compound  space group  system  method  remark  result
In₂Ga₂P₃As  No. 6  (001) in-plane biaxial strain of +0.75%  SevenNet-l3i5 (machine-learned potential)  -  energy relative to the unstrained cell 1.009 meV/atom; mean in-plane stress, positive in tension 0.884 GPa
AgSe2O5  C2/c  -4.5% biaxial strain in the (001) plane  optPBE-vdW  -  energy relative to the unstrained cell 10.89 meV/atom; mean in-plane stress, positive in tension -2.137 GPa
Ag2CdSnTeS2Se  Cm  +2.4% uniaxial strain along [010]  PET-MAD-S 1.6+D3(BJ) (machine-learned potential)  -  energy relative to the unstrained cell 1.600 meV/atom; uniaxial stress, positive in tension 0.800 GPa
HfRhP  No. 62  ε_biax = +3% in the (001) plane, all other strains zero  HSE  -  energy relative to the unstrained cell 38.72 meV/atom; mean in-plane stress, positive in tension 12.88 GPa
Ti₃Si₅C₈  No. 156  (112̄0) in-plane biaxial strain of +2%  MACE-MPA-0 (machine-learned potential)  -  energy relative to the unstrained cell 8.667 meV/atom; mean in-plane stress, positive in tension 5.913 GPa
TiMnFePt  No. 216  (001) in-plane biaxial strain of +2.25%  MACE-MPA-0 (machine-learned potential)  -  energy relative to the unstrained cell 4.846 meV/atom; mean in-plane stress, positive in tension 2.626 GPa
3R-moly disulfide  -  applied [11̄00]–[0001] shear of +1.5%  PET-OMAD-S+D3(BJ) (machine-learned potential)  -  energy relative to the unstrained cell 0.336 meV/atom; shear stress 0.469 GPa
copper(I) tetracyanoborate (CuBC₄N₄)  No. 215  (110) in-plane biaxial strain of +1%  PET-OMat-S (machine-learned potential)  -  energy relative to the unstrained cell 0.416 meV/atom; mean in-plane stress, positive in tension 0.391 GPa
ordered Ga₀.₄Sc₀.₆N  No. 12  ε_biax = +3% in the (010) plane, all other strains zero  r²SCAN  doubtful: two programs disagree under PBEsol  energy relative to the unstrained cell 27.93 meV/atom
RbKH₂I₄  No. 97  [100] axis strained uniaxially by +3%  SevenNet-l3i5+D3(BJ) (machine-learned potential)  -  energy relative to the unstrained cell 1.187 meV/atom; uniaxial stress, positive in tension 0.363 GPa
β-cristobalite silicon(IV) oxide  No. 122  (100) in-plane biaxial strain of -2.4%  PET-MAD-S 1.6 (machine-learned potential)  -  energy relative to the unstrained cell 6.111 meV/atom; mean in-plane stress, positive in tension -2.766 GPa
FeCo3Ni3  P63/m  -1.2% biaxial strain in the (0001) plane  MACE-MPA-0 (machine-learned potential)  -  energy relative to the unstrained cell 4.290 meV/atom; mean in-plane stress, positive in tension -5.347 GPa
magnesium orthogermanate (Mg₂GeO₄)  No. 122  (001) in-plane biaxial strain of +1.5%  r²SCAN  -  energy relative to the unstrained cell 1.961 meV/atom; mean in-plane stress, positive in tension 1.994 GPa
Nb5Ni  Cmmm  +2% uniaxial strain along [001], other dimensions held  MACE-MPA-0 (machine-learned potential)  -  energy relative to the unstrained cell 5.236 meV/atom; uniaxial stress, positive in tension 4.766 GPa
In₅AlP₄As₂  No. 156  (112̄0) in-plane biaxial strain of +3%  SevenNet-0+D3(BJ) (machine-learned potential)  -  energy relative to the unstrained cell 14.17 meV/atom; mean in-plane stress, positive in tension 2.924 GPa
La2Sc4As2S  Cm  -0.8% biaxial strain in the (001) plane  r²SCAN  -  energy relative to the unstrained cell 1.081 meV/atom; mean in-plane stress, positive in tension -0.879 GPa